PBEsol predicts that GaAlO3 (R32, No. 155) ((11-20) biaxial strain, ε = -2.4%) has an energy relative to the unstrained cell of 15.61 meV/atom and a mean in-plane stress, positive in tension of -11.41 GPa.

CHGNet 0.3.0 (machine-learned potential) gives HfZr5N6 (C2/m, No. 12) (uniaxial strain ε = +1.5% along [010]) an energy relative to the unstrained cell of 1.135 meV/atom and a uniaxial stress, positive in tension of 1.939 GPa.

r2SCAN predicts that CdZn2O3 (P63mc, No. 186) (uniaxial strain ε = +1.6% along [0001]) has an energy relative to the unstrained cell of 1.482 meV/atom and a uniaxial stress, positive in tension of 2.307 GPa.

SevenNet-0 (machine-learned potential) predicts that HfZrTiN3 (P3m1) (+1.5% biaxial strain in the (0001) plane) has an energy relative to the unstrained cell of 5.063 meV/atom and a mean in-plane stress, positive in tension of 4.821 GPa.

PBE predicts that cubic ZnTe (+2% biaxial strain parallel to (001), zero out-of-plane strain) has an energy relative to the unstrained cell of 6.308 meV/atom and a mean in-plane stress, positive in tension of 1.753 GPa.

PBE predicts that Sr2IrVO6 (I4/m, No. 87) (+3% biaxial strain parallel to (110), zero out-of-plane strain) has an energy relative to the unstrained cell of 24.36 meV/atom and a mean in-plane stress, positive in tension of 10.27 GPa.

PET-OMAD-S (machine-learned potential) gives Zr2CN (R-3m, No. 166) (uniaxial strain ε = -0.75% along [11-20]) an energy relative to the unstrained cell of 0.751 meV/atom and a uniaxial stress, positive in tension of -2.622 GPa.

Stillinger-Weber (force field) predicts that CdHg5Te6 (P31m) (+1.5% shear strain between [1-100] and [0001]) (remark: doubtful: the cell may not be fully relaxed) has an energy relative to the unstrained cell of 0.330 meV/atom.

MACE-MPA-0 (machine-learned potential) gives CdIn2Se4 (I-42m, No. 121) ((001) biaxial strain, ε = -1.2%) an energy relative to the unstrained cell of 1.132 meV/atom and a mean in-plane stress, positive in tension of -0.502 GPa.

LDA predicts that calomel (HgCl) ((100) biaxial strain, ε = +1%) has an energy relative to the unstrained cell of 0.541 meV/atom and a mean in-plane stress, positive in tension of 0.355 GPa.

MACE-MPA-0 (machine-learned potential) gives Al3In (Pm-3m, No. 221) ((111) biaxial strain, ε = -1.5%) an energy relative to the unstrained cell of 1.976 meV/atom and a mean in-plane stress, positive in tension of -1.211 GPa.

PET-MAD-S 1.6 (machine-learned potential) predicts that SnGe7 (R3, No. 146) ((0001) biaxial strain, ε = +1.2%) has an energy relative to the unstrained cell of 1.648 meV/atom and a mean in-plane stress, positive in tension of 0.989 GPa.